## AgInP2Se6 (P-31c), sheet, 4 layers
HSE06+D3 results
calculated direct band gap: 1.806 eV

## Cd4Hg2S3Te3 (P1)
PBE0-1/3 results
calculated widest gap in the density of states around E_F: 1.699 eV
calculated ε(lowest unoccupied) − ε(highest occupied): 1.699 eV